Computed values

When LiNbIr₈ (Cm, no. 8) is calculated with r2SCAN meta-GGA, the incompressibility is 306 GPa. We ran r2SCAN+rVV10 on 2H-NbS2 (P63/mmc) and found that its density ρ is 4.45 g cm⁻³, its formation energy ΔEcp relative to the most competing phases is -4 meV per atom and its atomization energy per atom is 5.51 eV atom⁻¹. In the lab, NbS2 (P63/mmc) shows a density of 4.41 g/cm³ (hexagonal). In the lab, NbS2 (phase not stated) shows a cohesive energy of 5.68 eV per atom.